r²SCAN predicts that O interstitial in amorphous InGaZnO₄ (charge 0, as a peroxide ion, with O bonded to Ga at 1.96 Å, Zn at 2.07 Å, In at 2.38 Å, and O bonded to Ga at 2.05 Å, Ga at 2.12 Å, In at 2.38 Å) (remark: a learned potential made the glass) has a distance between the two bonded oxygen atoms of 1.476 Å, a highest defect-mode frequency in the harmonic, fixed-host approximation of 867 cm^-1 and an average Bader charge of those O atoms of -0.72 e. HSE06-D3//r2SCAN+rVV10 gives W(CO)₆ adsorbed on the α-cristobalite SiO₂ (101) surface (4.9 single silanols nm⁻²) (intact molecule, surface coverage 0.61 nm^-2) (remark: the same calculation in r2SCAN+rVV10 missed its lab check) an energy of adsorption, negative when adsorption is favorable of -0.63 eV.